F/Al(111) at a coverage of 4.8 atoms/nm², recoil ejection of F from the surface, PKA: outermost F with 1 F–Al bond to the surface, E_PKA = 8.143 eV, direction: outward normal, cell: 0.83 nm², temperature: 0 K, one trajectory by r²SCAN molecular dynamics -> F restoring force (t = 6.19 fs) 4.73 eV/Å, F restoring force (t = 13.65 fs) 3.58 eV/Å, F restoring force (t = 21.34 fs) 2.60 eV/Å, F restoring force (t = 32.72 fs) 1.03 eV/Å, F restoring force (t = 46.11 fs) 0.40 eV/Å, F restoring force (t = 58.33 fs) 0.24 eV/Å
initially bare α-Al2O3(0001), then modified (O replaced by 2 F: 0.7 per nm²), recoil ejection of F from the surface, kick along the outward normal to the F atom, which has 3 F-Al bonds to the surface and lies 2.33 Å below the highest atom, 1.37 nm² cell at 0 K, one trajectory after a recoil of 14.97 eV by r²SCAN molecular dynamics -> F restoring force (t = 4.42 fs) 2.94 eV/Å, F restoring force (t = 9.07 fs) 5.63 eV/Å, F restoring force (t = 13.37 fs) 6.85 eV/Å, F restoring force (t = 19.34 fs) 4.05 eV/Å, F restoring force (t = 26.07 fs) 2.33 eV/Å, F restoring force (t = 34.82 fs) 1.62 eV/Å
H-capped Si(110) (one H per first-layer Si) functionalized with 9.6 F per nm² by displacement of H, recoil ejection of F from the surface, outward normal impulse on the fluorine atom, bound to 1 surface silicon atom and recessed 0.05 Å from the highest atom, recoil energy 7.238 eV, one trajectory in a 1.25 nm² cell at 0 K by r²SCAN molecular dynamics -> F restoring force (t = 6.52 fs) 3.95 eV/Å, F restoring force (t = 14.16 fs) 3.32 eV/Å, F restoring force (t = 23.58 fs) 2.57 eV/Å, F restoring force (t = 35.4 fs) 1.40 eV/Å, F restoring force (t = 49.9 fs) 0.81 eV/Å, F restoring force (t = 70.04 fs) 0.40 eV/Å
reconstructed amorphous InGaZnO4 with OH, plus 0.9 HF per nm², recoil ejection of F from the surface, outward normal impulse on the fluorine atom, bound to 1 surface gallium atom and recessed 0.22 Å from the highest atom, recoil energy 5.699 eV, one trajectory in a 1.16 nm² cell at 0 K by r²SCAN molecular dynamics (remark: the fragment may still share charge with the slab where its flight was stopped; a learned potential made the glass) -> F restoring force (t = 7.27 fs) 2.30 eV/Å, F restoring force (t = 15.44 fs) 2.14 eV/Å, F restoring force (t = 24.42 fs) 1.56 eV/Å, F restoring force (t = 33.42 fs) 1.00 eV/Å, F restoring force (t = 45.42 fs) 0.59 eV/Å, F restoring force (t = 57.42 fs) 0.25 eV/Å